Crystal  Theory  Remark  Result
AlP(110) [F-43m]/AlGaAs2(100) [P-4m2] [zincblende (110)] heterointerface, fit 3  HSE06  this method missed its lab check  valence band lineup (AlP measured from AlGaAs2) -0.88 eV; conduction band lineup (AlP measured from AlGaAs2) -0.38 eV
I-42d CuAlTe2(110) on F-43m CdS(110)  r2SCAN+rVV10 with HSE06 band edges  -  valence band lineup (CuAlTe2 measured from CdS) 1.48 eV
SrMg(111) [Pm-3m] on AgCu2PS4(110) [Pmn21]  r2SCAN+rVV10  this method failed a lab check: work of separation  interfacial work of separation 1.86 J/m^2
P31c Si3N4(10-10) on F-43m GaAs(110)  r2SCAN+rVV10  -  interfacial work of separation 1.28 J/m^2; shortest interfacial contact distance 1.98 angstrom; interfacial dipole shift -0.18 eV
Os(0001)/B-terminated TiB2(0001) stack  r2SCAN+rVV10  -  interfacial work of separation 5.06 J/m^2; effective work of adhesion min(W_sep, 2γ_metal) 5.06 J/m^2; Young's contact angle 67 degrees; interfacial separation 1.98 angstrom
Ta(100) [Im-3m] on LuTaO4(11-1) [P2/c]  r2SCAN+rVV10  this method failed a lab check: work of separation  interfacial work of separation 2.10 J/m^2
GeO2(10-10) [P3121] on Mo2N(101) [I41/amd]  r2SCAN+rVV10  this method missed its lab check  film ε∞,zz (z along the surface normal) 3.02
GaN/Si0.9Al0.1O1.19N0.51 interface  r²SCAN  a learned potential made the glass  ρ (insulator) 2.425 g/cm³; optical dielectric constant of the insulator 2.589
monolayer PbFI stacked on monolayer Bi2Te2Se  r2SCAN+rVV10 with HSE06 band edges  this method failed a lab check: barrier for holes  valence band lineup (Bi2Te2Se measured from PbFI) 1.356 eV
TiSi2/Si(111) Schottky contact, with Pd segregated at the interface  r2SCAN with HSE06 band edges  this method failed its lab check  electron Schottky barrier 0.53 eV; hole Schottky barrier 0.59 eV
HfO2 covered by largely disordered Be3Nb, interfacial oxygen 2 nm⁻²  r²SCAN  a learned potential made the glass; this method failed its lab check  eWF 3.854 eV
As2Te3(100) [C2/m] on Sr2Si(001) [Pnma]  r2SCAN+rVV10  -  interfacial work of separation 1.12 J/m^2; shortest interfacial contact distance 2.61 angstrom; interfacial dipole shift 1.83 eV
AuSn(10-10) [P63/mmc] on Bi2MoO6(110) [Pca21]  r2SCAN+rVV10  -  shortest interfacial contact distance 2.12 angstrom; interfacial dipole shift 0.32 eV
RuAl on α-Ga2O3(0001)  r2SCAN with HSE06 band edges  this method failed its lab check  electron Schottky barrier 0.43 eV; hole Schottky barrier 4.20 eV
InP/In0.625Ga0.375As0.125P0.875 grown on InP(110)  HSE06 with spin–orbit coupling  -  conduction band lineup (In0.625Ga0.375As0.125P0.875 measured from InP) -0.088 eV; valence band lineup (InP measured from In0.625Ga0.375As0.125P0.875) -0.169 eV; theoretical bandgap of InP 1.384 eV; theoretical bandgap of In0.625Ga0.375As0.125P0.875 1.127 eV
VB2/4H-SiC(0001) Schottky contact  r2SCAN with HSE06 band edges  this method failed its lab check  electron Schottky barrier 0.36 eV; hole Schottky barrier 2.78 eV